Mg2InVN4 (Pmn2_1, no. 31), mobile electrons; HSE06 + SOC; Seebeck coefficient S at T = 600 K and doping concentration 1e+18 cm⁻³: -776 uV/K; Seebeck coefficient S at T = 600 K and doping concentration 1e+19 cm⁻³: -577 uV/K; Seebeck coefficient S at T = 600 K and doping concentration 1e+20 cm⁻³: -380 uV/K; Seebeck coefficient S at T = 600 K and doping concentration 1e+21 cm⁻³: -185 uV/K
clinopyroxene ZnSiO3, hole carriers; HSE06 + SOC; Seebeck coefficient S at T = 600 K and doping concentration 1e+18 cm⁻³: 817 uV/K; Seebeck coefficient S at T = 600 K and doping concentration 1e+19 cm⁻³: 618 uV/K; Seebeck coefficient S at T = 600 K and doping concentration 1e+20 cm⁻³: 421 uV/K; Seebeck coefficient S at T = 600 K and doping concentration 1e+21 cm⁻³: 230 uV/K
Bi4O7 (P-1, no. 2), hole carriers; r2SCAN + SOC (remark: The undoped crystal's own electrons and holes change the coefficient by 10 μV/K or more up to 10¹⁸ per cm³ at 900 K, and the second set's often at heavier doping and lower temperature too. Those values hang on the gap, and on giving electrons and holes the same relaxation time. r2SCAN usually makes a gap too narrow. HSE06 gives these bands a gap of 2.14 eV); Seebeck coefficient S at T = 600 K and doping concentration 1e+18 cm⁻³: 759 uV/K; Seebeck coefficient S at T = 600 K and doping concentration 1e+19 cm⁻³: 560 uV/K; Seebeck coefficient S at T = 600 K and doping concentration 1e+20 cm⁻³: 362 uV/K; Seebeck coefficient S at T = 600 K and doping concentration 1e+21 cm⁻³: 162 uV/K
SrSi6N8 (Imm2, no. 44), mobile electrons; r2SCAN + SOC; Seebeck coefficient S at T = 600 K and doping concentration 1e+18 cm⁻³: -644 uV/K; Seebeck coefficient S at T = 600 K and doping concentration 1e+19 cm⁻³: -446 uV/K; Seebeck coefficient S at T = 600 K and doping concentration 1e+20 cm⁻³: -250 uV/K; Seebeck coefficient S at T = 600 K and doping concentration 1e+21 cm⁻³: -80 uV/K